DFT results

- Au on Ni's site in amorphous Ni55W45, mean over sites: PBEsol on r2SCAN geometries (remark: not checked against measurements; a learned potential made the glass; some hops end in hardly any well; only 1 site gave a value; sites were chosen for an easy hop of the host's atom) vacancy exchange barrier with a neighboring Ni vacancy 1.88 eV
- W on Ni's site in amorphous Ni55W45, mean over sites: PBEsol on r2SCAN geometries (remark: not checked against measurements; a learned potential made the glass; only 1 site gave a value; sites were chosen for an easy hop of the host's atom) vacancy exchange barrier with a neighboring Ni vacancy 0.23 eV
- Re at an Ni site in a-Ni55W45, averaged over sites: PBEsol on r2SCAN geometries (remark: not checked against measurements; a learned potential made the glass; only 1 site gave a value; sites were chosen for an easy hop of the host's atom) vacancy exchange barrier with a neighboring Ni vacancy 0.36 eV